Formula & Space group & Functional & Remark & E$_{form}$ [eV/atom] \\
\hline
ordered GaI$_{1.5}$Br$_{0.5}$ & C2 & HSE06+D3(BJ) & - & -0.85 \\
K3RbMg4Bi4 & I4mm & SCAN & - & -0.56 \\
AsSCl & P6$_{3}$mc & r²SCAN+D3(BJ) & - & -0.43 \\
SnPb$_{4}$Te$_{5}$ & R$\bar{3}$m & r²SCAN & - & -0.46 \\
Ni$_{10}$PtFe & C2/m & r²SCAN & - & -0.06 \\
Ag$_{5}$Mg & F$\bar{4}$3m & GGA-PBEsol & - & 0.02 \\
BeCd2SeTe2 & P3m1 & r²SCAN & doubtful: it includes the strain energy of another functional's geometry & -0.46 \\
Pt$_{2}$ZrS$_{2}$Se$_{4}$ & P3m1 & r²SCAN+rVV10 & - & -0.88 \\